Simulation summary

When HfTiBS (R3m) is calculated with DFT (PBEsol), the bulk modulus K is 158 GPa.

We ran HSE06 hybrid DFT on MnCo2Sn4 (R-3m) and found that its bulk modulus K is 130 GPa.

When AgZnSH (R-3m) is calculated with DFT (PBEsol), the bulk modulus K is 66 GPa.

We ran DFT (PBEsol) on AgCu2AsSe4 (I-42m) and found that its bulk modulus K is 67 GPa.